Computed values

| Compound | Space group | Case | Theory | Lattice thermal conductivity along the a axis within a single 100 nm grain [W/m-K] | Lattice thermal conductivity along the b axis within a single 100 nm grain [W/m-K] | Lattice thermal conductivity along the c axis within a single 100 nm grain [W/m-K] |
|---|---|---|---|---|---|---|
| hexagonal Y2O2S | P-3m1 | at 600 K | DFT (r2SCAN) | 5.9 | 5.9 | 3.5 |